Formula; System; Method; Remark; Isotropic ³¹P hyperfine coupling a [MHz]; Axial ³¹P hyperfine coupling b (A∥ = a + 2b) [MHz]
cubic gallium phosphide; vacancy-Si pair (V_Ga–Si_Ga), charge -1, spin 1/2, about C1 symmetry, nucleus: P with 3 Ga at 2.35 Å, with the most spin; PBEsol on HSE06 geometries; "the isotropic part lacks core polarization; in a test radical the isotropic part was over 25% off the all-electron value"; 379; 150